According to r2SCAN, La2Pd11Ga3Th4O10 (I4/mmm, No. 139) has a bulk modulus of 149 GPa. According to r²SCAN+rVV10, PbSn3O8 (C222, No. 21) has a bulk modulus of 155 GPa.